Computed values

the reaction PtCl(CO)* → PtCl* + CO* on Si-terminated PtSi(011) (axes b < a < c) was studied in rev-vdW-DF2, where its Pt-C separation at the saddle point for the dissociating bond equals 2.60 Å, its magnitude of the imaginary frequency at the transition state in the rigid-slab approximation equals 53 cm-1, its net adsorbate charge at the transition state from Bader analysis equals -1.31 e and its E_ZPE(TS) − E_ZPE(IS) equals -0.03 eV.